DFT results

## GaN (wurtzite), Ca content 16.7% and Zr content 16.7% of cation sites, (0001) film at 0% biaxial strain, one quasi-random Ga32Ca8Zr8N48 cell
r2SCAN+rVV10 results
mean Born effective charge of N (perpendicular to c): -2.82 e
mean Born effective charge of N (along c): -2.94 e